Computed values

With r2SCAN, we obtain for an N vacancy with added O near the interface of SiO2 on Si3N4 (1.8 Å into the amorphous Si3N4 from interface 1) (remark: one site in one model; not checked against measurements) a binding energy (positive if bound) relative to a free O atom (charge -1 before and after) of 7.85 eV, a binding energy (positive if bound) relative to a free O atom (Fermi level at mid-gap of amorphous Si3N4) of 7.92 eV and a binding energy (positive if bound) relative to a free O atom (Fermi level at the CBM of amorphous Si3N4) of 7.85 eV.

Calculations on a normal Si–Si bond plus one extra O atom near the interface of SiO2 with strain-relaxed Si0.25Ge0.75(001) (d_int = 0.7 Å (in Si0.25Ge0.75, from interface #2)) with HSE06 (remark: one site in one model; not checked against measurements) yield a binding energy (positive if bound) relative to a free O atom (charge 0 before and after) of 6.80 eV, a binding energy (positive if bound) relative to a free O atom (Fermi level at the VBM of Si0.25Ge0.75) of 6.80 eV, a binding energy (positive if bound) relative to a free O atom (Fermi level at mid-gap of Si0.25Ge0.75) of 6.80 eV and a binding energy (positive if bound) relative to a free O atom (Fermi level at the CBM of Si0.25Ge0.75) of 6.80 eV.